{"compound": "reaction cyclo[C(CH2CH3)CH2CH2CHCH]* → EtCpH* + H* on Ru(10-11)", "system": "EtCpH: 1-ethylcyclopentadiene", "method": "optB88-vdW//rev-vdW-DF2", "remark": "not checked against measurements", "energy change of the surface reaction, each species adsorbed on its own [eV]": -0.49}
{"compound": "reaction ZrCl* + H* → Zr* + HCl* on Si-terminated ZrSi2(021) (axes c < a < b)", "method": "optB88-vdW//rev-vdW-DF2", "remark": "this method puts whole depositions too far uphill", "energy change of the surface reaction, each species adsorbed on its own [eV]": 2.70}
{"compound": "hydrogenated amorphous silicon carbide (SiC:H) with 42% H (modelled as Si40C44H60)", "system": "reaction Si-C + H2O → Si-OH + H-C of one molecule with one Si-C bond, at one 1.88 Å bond picked as typical, with the attacked Si bonded to 4 C, and the leaving C to 2 H and 2 Si at angles of 107°, 108° and 111° to the bond", "method": "PBE0-D3(BJ) on r2SCAN+rVV10 geometries", "remark": "the same calculation in r2SCAN+rVV10 missed its lab check on reaction energies; the glass is a bond-switching model", "energy change on reaction, starting from the free gas and the gas-free glass (negative when favoured) [eV]": 0.58}
{"compound": "reaction Al(CH3CH(CH2)CH3)2* → Al(CH3CH(CH2)CH3)* + CH3CH(CH2)CH3* on Al-terminated Al3Ti(110)", "method": "optB88-vdW//rev-vdW-DF2", "remark": "this method puts whole depositions too far uphill", "energy change of the surface reaction, each species adsorbed on its own [eV]": 0.02}